Computed values

[ωB97M-V//ωB97X-D3(BJ)] reactant complex of the gas-phase abstraction Rh(acac)(cod) + OH → Rh(CH3C(O)CHC(CH2)O)(cod) + H2O, doublet; acac: acetylacetonate, cod: 1,5-cyclooctadiene (remark: not checked against measurements): relative enthalpy ΔH at 298 K (isolated reactants taken as zero) = -139.0 kJ mol⁻¹
[rev-vdW-DF2//r2SCAN+rVV10] W(110) (clean surface), reaction Mo(CO)6 → Mo(CO)5* + CO* at a full inhibitor layer of trichloro(propyl)silane (bound by Si(nPr)Cl3 → SiC3H7* + 3 Cl*; 1.3 per nm²), 1.48 nm² cell (remark: not checked against measurements; the inhibitors move aside, over an unknown barrier): reaction energy before product desorption, relative to the separated reactants = -3.09 eV
[DD-PBE0] interstitial O in amorphous InGaZnO4 (cooled at 270 K/ps), at a site where it rests at charge 0 as a peroxide ion, with O bonded to Zn at 2.00 Å, In at 2.07 Å, Ga at 2.30 Å, and O bonded to Ga at 1.95 Å, In at 2.31 Å, In at 2.56 Å, Fermi level at the conduction band minimum, against ½O2 (remark: a learned potential made the glass; not checked against measurements, and a related check on crystals missed; one site in one model): formation energy at charge 0 = 1.12 eV
[DFT-PBEsol] otherwise H-covered Si(001)-2×1, band of the Si-Si stretch of SiH3 bonded to Si (mixed with the motion of the slab's own bonds; one mode per cell) at the reacting site after the step Si2H6(g) → Si2H5* + H* (at the two atoms of one dimer (bare Si and bare Si)), 2.4 nm² cell (remark: not checked against measurements; the product may have lower forms; rough, from few k-points): integrated IR absorption intensity per cell, summed over both in-plane polarisations = 0.3 km/mol
[optB88-vdW//rev-vdW-DF2] atomic F adsorbed on Ru/Si-terminated CsCl-type RuSi(110) (remark: the same calculation in rev-vdW-DF2 missed its lab check): surface binding energy of the adsorbate, Eb (negative if bound) = -4.80 eV, reaction energy of formation from gaseous HF and gaseous H2 = -1.01 eV
[optB88-vdW//rev-vdW-DF2] the reaction Rh(acac)2* + H* → Rh(acac)* + Hacac* on Si-terminated MnP-type RhSi(011) (axes b < a < c), Hacac: acetylacetone (enol), acac: acetylacetonate (remark: this method puts whole depositions too far uphill): reaction energy E_rxn, non-interacting separate adsorbates = -0.24 eV
[rev-vdW-DF2] adsorbate-free TiN(100), ordered monolayer of the amine C12H27N (R-NH2 → RNH2*, R = dodecyl), 4.48 molecules per nm², 2 per cell (remark: not checked against measurements): monolayer formation energy per molecule from the uncoated substrate and the vapor (negative values favorable) = -1.76 eV, monolayer formation energy per unit area from the uncoated surface and the gas (negative if favourable) = -7.9 eV/nm², work function of the unfunctionalized surface = 3.19 eV
[DFT (r2SCAN)] amorphous multicomponent oxide with In, Ga and Zn cations in a mole ratio of 3:1:1, In atom (bonded to 6 O at 2.15 to 2.32 Å), defect-free, quenched sample 3 (remark: such values missed their lab check, which had only other elements; a learned potential made the glass): ¹¹⁵In quadrupolar coupling constant C_Q = -142 MHz, electric field gradient asymmetry parameter = 0.45
[ωB97M-V//ωB97X-D3(BJ)] gaseous Cu(OH)2, name: dihydroxocopper (remark: spin-contaminated): cation energy change on optimisation from the neutral molecule's geometry = -0.19 eV
[ωB97M-V/C-PCM//B3LYP-D4] In–O bond cleavage in In(OH)2(H2O)-OIn(OH)2(H2O) (a cluster model of In2O3) by HF together with H3O⁺ in aqueous solution, 3 further explicit waters, etchant at 1 mol/L, its parts already together, a path on which the metal first binds the new group (remark: this method missed its lab check; the metal has fewer neighbors than in many solids, so may react far more easily than its film; the metal may hold too few waters; ωB97M-V's barriers on metals are below measured ones; forms with a further bridge, which can be much lower, were left out): overall free-energy barrier ΔG‡ (25 °C, largest climb from the reactants or any earlier minimum) = 70.1 kJ mol⁻¹, log10 of the reaction rate per bond in 1/s from the Eyring equation at 25 °C with the preassociated etchant complex at 1 M = 0.5
[r2SCAN-D4//ωB97X-D3(BJ)] gaseous GaMe3(SMe2), name: (dimethyl sulfide)trimethylgallium (remark: not checked against measurements; not a one-electron transition, so may not be a spectrum's first strong band): vertical photodetachment energy of the anion (loosely associated fragments) = 3.00 eV
[r2SCAN+rVV10] free-standing SnO2(110) thin film (rutile, P42/mnm, 4 cation layers), 2×1 cell, with 2 HCl taken up on each face per 43 Å² cell (remark: not checked against measurements): surface energy per unit area (mean of both faces, relative to the crystal and free HCl at 0 K) = -0.2 J/m^2, total energy referenced to the bulk P42/mnm rutile phase and isolated HCl molecules (T = 0 K) = -55.8 meV per cation, [E(slab + n HCl) − E(bare slab) − n E(HCl)]/n = -2.256 eV